Computed values

TiSi<sub>2</sub>(001) (Strukturbericht C54, clean surface), surface Ti atom (bonded to 8 Si, and to Cl of the adsorbate; 0.1 Å above the adsorbate-free surface's top heavy atom) beside intact adsorbed HfCl4, adsorbed at an areal density of 0.64/nm²
functional: RPBE ΔSCF on r²SCAN+rVV10 geometries
remark: its lab check passed, but had no case like this; the thin slab distorts; the surface is metastable, as it has a lower form; partly dissociated, with a bond stretched by over 18%; its calibration, in a metal, may not carry over
Ti 2p3/2 core-electron binding energy (CEBE) from E<sub>F</sub> on a scale anchored to one measured line: 454.09 eV

bare TiN(100), surface Ti atom (bonded to 5 N, and to O of the adsorbate; 0.2 Å above the adsorbate-free surface's top heavy atom) beside intact adsorbed acetone, coverage 0.86 per nm²
functional: PBEsol ΔSCF on r²SCAN+rVV10 geometries
remark: its lab check passed, but had no case like this; its calibration, in a metal, may not carry over
Ti 2p3/2 core-electron binding energy (CEBE) from E<sub>F</sub> on a scale anchored to one measured line: 455.41 eV